First-principles data

According to r2SCAN+rVV10, Sn6TeSe3S2 (space group C2/m) has a R at λ = 450 nm of 52 %, a R at λ = 550 nm of 53 %, a R at λ = 633 nm of 52 % and a R at λ = 650 nm of 52 %.
At the r2SCAN level, RbK2(CO3)2 (space group R-3m) shows a R at λ = 450 nm of 3 %, a R at λ = 550 nm of 4 %, a R at λ = 633 nm of 8 % and a R at λ = 650 nm of 12 %.
According to r2SCAN, Zr8C5N3 (space group R-3m, No. 166) has a R at λ = 450 nm of 34 %, a R at λ = 550 nm of 25 %, a R at λ = 633 nm of 21 % and a R at λ = 650 nm of 22 %.
At the r2SCAN level, silver bismuth indium sulfide (Ag4Bi3InS8) (space group R-3m, No. 166) shows a R at λ = 450 nm of 52 %, a R at λ = 550 nm of 47 %, a R at λ = 633 nm of 43 % and a R at λ = 650 nm of 44 %.
At the r2SCAN level, MgAu5Zn6 (space group Immm) shows a R at λ = 450 nm of 69 %, a R at λ = 550 nm of 73 %, a R at λ = 633 nm of 76 % and a R at λ = 650 nm of 76 %.
According to r2SCAN, calcium platinum copper phosphide (Ca2Pt7CuP3) (space group I-4m2, No. 119) has a R at λ = 450 nm of 48 %, a R at λ = 550 nm of 55 %, a R at λ = 633 nm of 60 % and a R at λ = 650 nm of 60 %.
According to r2SCAN, the Ti-V-Mo-Rh compound TiVMoRh (space group F-43m, No. 216) has a R at λ = 450 nm of 67 %, a R at λ = 550 nm of 66 %, a R at λ = 633 nm of 68 % and a R at λ = 650 nm of 69 %.
According to r2SCAN, the Ni-Ru-Ga-Al compound NiRuGaAl (space group F-43m, No. 216) has a R at λ = 450 nm of 43 %, a R at λ = 550 nm of 49 %, a R at λ = 633 nm of 49 % and a R at λ = 650 nm of 49 %.
According to r2SCAN, magnesium iridium germanide (MgIr2Ge) (space group Fm-3m, No. 225) has a R at λ = 450 nm of 47 %, a R at λ = 550 nm of 47 %, a R at λ = 633 nm of 51 % and a R at λ = 650 nm of 52 %.
According to r2SCAN, the La-Au compound LaAu (space group Pnma, No. 62) has a R at λ = 450 nm of 42 %, a R at λ = 550 nm of 59 %, a R at λ = 633 nm of 61 % and a R at λ = 650 nm of 61 %.
According to r2SCAN, the Nb-Ru-Pt compound Nb4RuPt3 (space group Pmmm, No. 47) has a R at λ = 450 nm of 60 %, a R at λ = 550 nm of 60 %, a R at λ = 633 nm of 58 % and a R at λ = 650 nm of 58 %.
At the r2SCAN level, the La-Zn-In compound La2Zn3In5 (space group Ibam, No. 72) shows a R at λ = 450 nm of 61 %, a R at λ = 550 nm of 59 %, a R at λ = 633 nm of 60 % and a R at λ = 650 nm of 60 %.
At the r2SCAN level, the La-Ru-Ir-Ga compound LaRuIrGa2 (space group I-4m2, No. 119) shows a R at λ = 450 nm of 44 %, a R at λ = 550 nm of 53 %, a R at λ = 633 nm of 54 % and a R at λ = 650 nm of 54 %.
At the r2SCAN level, magnesium manganese sulfide (MgMn4S8) (space group F-43m, No. 216) shows a R at λ = 450 nm of 34 %, a R at λ = 550 nm of 31 %, a R at λ = 633 nm of 30 % and a R at λ = 650 nm of 31 %.
At the r2SCAN+rVV10 level, platinum iridium telluride (Pt3IrTe8) (space group C2/m, No. 12) shows a R at λ = 450 nm of 58 %, a R at λ = 550 nm of 58 %, a R at λ = 633 nm of 57 % and a R at λ = 650 nm of 57 %.
At the r2SCAN level, the Cu-Ag-Au compound Cu2AgAu4 (space group Pbam, No. 55) shows a R at λ = 450 nm of 50 %, a R at λ = 550 nm of 62 %, a R at λ = 633 nm of 70 % and a R at λ = 650 nm of 72 %.
According to r2SCAN, the Mg-Ag-In compound Mg3Ag4In2 (space group P-3m1, No. 164) has a R at λ = 450 nm of 76 %, a R at λ = 550 nm of 69 %, a R at λ = 633 nm of 65 % and a R at λ = 650 nm of 64 %.
According to r2SCAN, ordered Ti2Ga0.5Al2.5 (space group P4/m, No. 83) has a R at λ = 450 nm of 50 %, a R at λ = 550 nm of 51 %, a R at λ = 633 nm of 52 % and a R at λ = 650 nm of 53 %.
At the r2SCAN level, the Ca-Ni-Sn compound Ca3Ni2Sn3 (space group Cmcm, No. 63) shows a R at λ = 450 nm of 45 %, a R at λ = 550 nm of 50 %, a R at λ = 633 nm of 50 % and a R at λ = 650 nm of 50 %.
According to r2SCAN, Sc2Mg2CuAu2Zn (space group P-4m2) has a R at λ = 450 nm of 35 %, a R at λ = 550 nm of 46 %, a R at λ = 633 nm of 61 % and a R at λ = 650 nm of 64 %.
At the r2SCAN level, HfZr2Pd9 (space group P4/mmm) shows a R at λ = 450 nm of 68 %, a R at λ = 550 nm of 62 %, a R at λ = 633 nm of 58 % and a R at λ = 650 nm of 57 %.
According to r2SCAN, Ni8AlB2 (space group C2/m) has a R at λ = 450 nm of 53 %, a R at λ = 550 nm of 58 %, a R at λ = 633 nm of 62 % and a R at λ = 650 nm of 63 %.
According to r2SCAN, the Zr-Pt-Al compound ZrPt5Al (space group P4/mmm, No. 123) has a R at λ = 450 nm of 64 %, a R at λ = 550 nm of 61 %, a R at λ = 633 nm of 59 % and a R at λ = 650 nm of 59 %.
According to r2SCAN, calcium magnesium copper germanide (Ca2MgCu4Ge3) (space group P-4m2, No. 115) has a R at λ = 450 nm of 43 %, a R at λ = 550 nm of 47 %, a R at λ = 633 nm of 61 % and a R at λ = 650 nm of 61 %.